Calculated properties

| Compound | Functional | Remark | Result |
|---|---|---|---|
| amorphous YHfOxNy (Y:Hf = 55:45, O:N = 73:27) | r2SCAN+rVV10 | a learned potential made the glass; this method failed its lab check; its conductivities tend to be low | Allen-Feldman thermal conductivity (100 K) 0.437 W/(m K); Allen-Feldman thermal conductivity (150 K) 0.586 W/(m K); Allen-Feldman thermal conductivity (200 K) 0.693 W/(m K); Allen-Feldman thermal conductivity (250 K) 0.766 W/(m K); Allen-Feldman thermal conductivity (400 K) 0.880 W/(m K); Allen-Feldman thermal conductivity (500 K) 0.914 W/(m K) |
| amorphous Ti0.45Ta0.38Ba0.17O2.02 | r2SCAN+rVV10 | a learned potential made the glass; this method failed its lab check; its conductivities tend to be low | Allen-Feldman thermal conductivity (600 K) 0.829 W/(m K) |